Calculated properties

Task: estimate the hybrid DFT (HSE06) result for substitutional Mg on the Si site adjacent to Si on the C site in 4H-SiC (4H polytype, charge -1, spin 1/2, on the quasi-cubic site of C and the quasi-cubic site of Si, about C3v symmetry, nucleus: C with 4 Si at 1.88 to 1.89 Å, 4.26 Å from the atom with the most spin, mean of 3 alike).
Answer: smallest-magnitude principal component of the carbon-13 HFC tensor 3.01 MHz, middle principal component of the carbon-13 HFC tensor (ordered by magnitude) 3.39 MHz, ¹³C hyperfine principal value Azz (largest in magnitude) 3.54 MHz and core-polarization contribution to the ¹³C isotropic hyperfine coupling constant 0.00 MHz

Task: estimate the hybrid DFT (HSE06) result for Zr on C's site in C (Fd-3m) (charge -1, spin 1/2, about D2d symmetry, nucleus: C with 3 C at 1.48 to 1.49 Å and 1 Zr at 1.93 Å, 1.93 Å from the atom with the most spin, mean of 4 alike).
Answer: smallest-magnitude principal component of the carbon-13 HFC tensor -8.58 MHz, middle principal component of the carbon-13 HFC tensor (ordered by magnitude) -9.16 MHz, ¹³C hyperfine principal value Azz (largest in magnitude) -10.5 MHz and core-polarization contribution to the ¹³C isotropic hyperfine coupling constant 1.92 MHz